DFT results

AlGa3Sc2N6 in Cmmm was studied in r2SCAN, where its ΔHf equals -0.98 eV atom⁻¹. Within LDA, V2TiBaO8 in C2/m (remark: doubtful: it includes the strain energy of another functional's geometry) is found to have a ΔHf of -3.07 eV atom⁻¹. ordered Sn0.25Si1.75C in Cm was studied in PET-OMat-S (machine-learned potential), where its ΔHf equals 0.35 eV atom⁻¹. ordered KPbAs0.5Sb0.5 in P3m1 was studied in rSCAN (remark: doubtful: it includes the strain energy of another functional's geometry), where its ΔHf equals -0.42 eV atom⁻¹. Within PBEsol, LiNbO3-type ZnSnO3 in R3c is found to have a ΔHf of -1.60 eV atom⁻¹. Within r2SCAN, Sn2Al2Ba in I4/mmm (remark: doubtful: it includes the strain energy of another functional's geometry) is found to have a ΔHf of -0.32 eV atom⁻¹. Ba4N4ClF in C2 was studied in PBEsol, where its ΔHf equals -1.43 eV atom⁻¹. VTi2Si2 in P4/mbm was studied in LDA (remark: doubtful: it includes the strain energy of another functional's geometry), where its ΔHf equals -0.76 eV atom⁻¹. WNb2Ge6 in C222 was studied in AM05 (remark: doubtful: it includes the strain energy of another functional's geometry), where its ΔHf equals -0.30 eV atom⁻¹. Within r2SCAN, SnPbCd2K4 in Amm2 is found to have a ΔHf of -0.29 eV atom⁻¹. Within MS-PBEl, PdCoV2 in P4/mmm (remark: doubtful: it includes the strain energy of another functional's geometry) is found to have a ΔHf of -0.24 eV atom⁻¹. AlWNb4 in C2/m was studied in PET-OMat-S (machine-learned potential), where its ΔHf equals -0.05 eV atom⁻¹.